DFT results

formula	symmetry	system	theory	remark	change in the relaxed work of separation per Al atom (its segregation energy from the crystal to the new surface, negative if it embrittles) [eV]	relative change in the relaxed work of separation (from the pure crystal's) [%]
Ru	P6₃/mmc, hexagonal	cleavage along a (0001) plane doped with Al at Ru sites, Al coverage 5.26 atoms nm⁻² or 1 per 3 primitive 1×1 cells, no net cell charge, cleavage through a 2.13 Å interlayer gap	DFT-r2SCAN	this method missed its lab check	-1.05	-15.5